DFT results

## ordered Zr0.25Ti0.75Si (#6), neutral Zr vacancy (V_Zr), 32-atom cell
LDA results
density of states within about 0.4 eV of the Fermi level: 0.504 states/eV per atom

## C2SiW (#160)
GGA-PBE results
density of states within about 0.4 eV of the Fermi level: 0.403 states/eV per atom

## AlGaNP (#160), Si at the Al position (Si_Al), 1 in 7
GGA-PBEsol results
density of states within about 0.4 eV of the Fermi level: 0.198 states/eV per atom

## HgIn (R-3m), under +2.4% of biaxial strain in the (0001) plane
r2SCAN+D3(BJ) results
density of states within about 0.4 eV of the Fermi level: 0.410 states/eV per atom

## CdCu4MnS8Sn2 (#38)
LDA results
density of states within about 0.4 eV of the Fermi level: 0.161 states/eV per atom
spin polarisation near the Fermi level: 8.41 %
largest spin moment on one atom: 3.896 μB
energy of mixing from Cu2MnSnS4 and Cu2CdSnS4 in the I-42m structure: 4.862 meV/atom

## HfZr3Al12 (Amm2)
GGA-PBEsol results
remark: doubtful: it relaxed to a cell whose proportions differ from the given one's by over 8%
density of states within about 0.4 eV of the Fermi level: 0.288 states/eV per atom
energy of mixing from ZrAl3 and HfAl3 in the Fmmm structure: 0.039 meV/atom

## Rh2Bi (Fm-3m), Pb substituting for Bi, 1 in 8
rev-vdW-DF2 results
density of states within about 0.4 eV of the Fermi level: 0.582 states/eV per atom

## Ge4Ni2PdPt (#6)
GGA-PBEsol results
density of states within about 0.4 eV of the Fermi level: 0.299 states/eV per atom

## B6Ta5 (#65)
r²SCAN results
density of states within about 0.4 eV of the Fermi level: 0.238 states/eV per atom

## ullmannite NiSSb
GGA-PBE results
density of states within about 0.4 eV of the Fermi level: 0.463 states/eV per atom

## CoCu (#164)
GGA-PBE results
density of states within about 0.4 eV of the Fermi level: 0.766 states/eV per atom
spin polarisation near the Fermi level: -56.30 %
largest spin moment on one atom: 1.739 μB

## delafossite PdCoO2 (R-3m), Cu substituting for Pd, 25% Cu
GGA-PBE results
density of states within about 0.4 eV of the Fermi level: 0.310 states/eV per atom

## ordered Ni3Ge0.5Si0.5 (#123), Al at the Ni position (Al_Ni) (next to 8 Ni and 4 Si), 8.33% Al
GGA-PBEsol results
density of states within about 0.4 eV of the Fermi level: 0.577 states/eV per atom

## MoS2Se2V (#156), neutral Se vacancy (Vac_Se) (next to 3 Mo), 24-atom cell
r²SCAN results
density of states within about 0.4 eV of the Fermi level: 0.224 states/eV per atom
spin polarisation near the Fermi level: -24.26 %
net spin moment of the cell: 3.449 μB
largest spin moment on one atom: 0.945 μB

## C3NbTi2 (#71)
r²SCAN results
density of states within about 0.4 eV of the Fermi level: 0.251 states/eV per atom

## PdRuSi4 (#166), neutral Pd interstitial (Pd_i), 24-atom cell
LDA results
density of states within about 0.4 eV of the Fermi level: 0.302 states/eV per atom

## AsMoSi (#129), Al at the Si position (Al_Si), 1 in 8
r²SCAN results
density of states within about 0.4 eV of the Fermi level: 0.487 states/eV per atom

## rock-salt LuSe
GGA-PBE results
density of states within about 0.4 eV of the Fermi level: 0.458 states/eV per atom

## MoNbSe4 (#187)
GGA-PBE results
density of states within about 0.4 eV of the Fermi level: 0.396 states/eV per atom

## AgPt3 (#65), under +0.5% of biaxial strain in the (110) plane
r2SCAN+SOC results
density of states within about 0.4 eV of the Fermi level: 0.845 states/eV per atom

## C2MnNb4S4 (#10)
LAK results
density of states within about 0.4 eV of the Fermi level: 0.331 states/eV per atom
spin polarisation near the Fermi level: 5.26 %
largest spin moment on one atom: 3.728 μB

## ordered NbAs0.5P0.5 (#44), neutral Cu interstitial (Cu_i), 36-atom cell
r²SCAN results
remark: doubtful: the average over energy may be far from the value at the Fermi level itself, and can even change the other way
density of states within about 0.4 eV of the Fermi level: 0.252 states/eV per atom

## HfMo2 (Fd-3m), neutral Mo-on-Hf antisite, 24-atom cell
GGA-PBE results
density of states within about 0.4 eV of the Fermi level: 0.624 states/eV per atom

## B4HfMg (#47), Ag at the Mg position (Ag_Mg), 1 in 4
GGA-PBEsol results
density of states within about 0.4 eV of the Fermi level: 0.219 states/eV per atom

## CGeSi4 (#44)
GGA-PBEsol results
density of states within about 0.4 eV of the Fermi level: 0.077 states/eV per atom

## NTi3Zn3 (#227), neutral Ti vacancy (V_Ti), 28-atom cell
GGA-PBEsol results
density of states within about 0.4 eV of the Fermi level: 0.670 states/eV per atom

## La2Pd5Au5 (P-3m1)
r²SCAN results
density of states within about 0.4 eV of the Fermi level: 0.391 states/eV per atom

## O6RuSr2Ti (#123), N at the O position (N_O) (next to 2 Ru), 8.33% N
GGA-PBE results
density of states within about 0.4 eV of the Fermi level: 0.157 states/eV per atom

## Ge2LaPd2 (#139)
LDA results
density of states within about 0.4 eV of the Fermi level: 0.591 states/eV per atom

## HfTi3N4 (Pmmm), P substituting for N (site 2 of 3), 12.5% P
PW91 results
density of states within about 0.4 eV of the Fermi level: 0.414 states/eV per atom

## BiIn7 (#187)
GGA-PBEsol results
density of states within about 0.4 eV of the Fermi level: 0.524 states/eV per atom

## Al6TaTi (#123)
TPSS results
density of states within about 0.4 eV of the Fermi level: 0.310 states/eV per atom